DFT results

P63/mmc LiO(10-12) on Pm-3m Mg3NF3(100) was studied in r²SCAN+rVV10 with HSE06 band edges, where its valence band offset of the film with respect to the substrate equals -0.39 eV and its conduction band offset of the film with respect to the substrate equals -1.51 eV. orthorhombic BaZnOS(110) covered by hexagonal BeO(10-10) was studied in r²SCAN+rVV10 with HSE06 band edges, where its valence band offset of the film with respect to the substrate equals -3.34 eV and its conduction band offset of the film with respect to the substrate equals 2.87 eV. Within r²SCAN+rVV10 with HSE06 band edges, monoclinic BiScO3(010) covered by tetragonal InGaP2(100) [zincblende (110)] is found to have a valence band offset of the film with respect to the substrate of 1.67 eV and a conduction band offset of the film with respect to the substrate of -0.14 eV. Within r²SCAN+rVV10 with HSE06 band edges, Fm-3m NaF(100) on Pm-3m BaZrO3(100) is found to have a valence band offset of the film with respect to the substrate of -2.84 eV and a conduction band offset of the film with respect to the substrate of 1.32 eV. Within r²SCAN+rVV10 with HSE06 band edges, zinc-blende BN(110) covered by orthorhombic HfGeTe4(010) is found to have a valence band offset of the film with respect to the substrate of 3.08 eV and a conduction band offset of the film with respect to the substrate of -2.06 eV. Within hybrid DFT (HSE06), I-42d MgGeP2(110) on I-42d CuAlSe2(110), fit 3 (remark: this method missed its lab check) is found to have a valence band offset of the film with respect to the substrate of -0.21 eV and a conduction band offset of the film with respect to the substrate of -0.44 eV. F-43m AlAs(110) on I-42d CuInSe2(110) was studied in r²SCAN+rVV10 with dielectric-dependent hybrid r²SCAN band edges, where its valence band offset of the film with respect to the substrate equals -0.40 eV. Within r²SCAN+rVV10 with HSE06 band edges, cubic GaSb(100) covered by cubic MgSe(100) is found to have a valence band offset of the film with respect to the substrate of -1.92 eV and a conduction band offset of the film with respect to the substrate of 0.00 eV.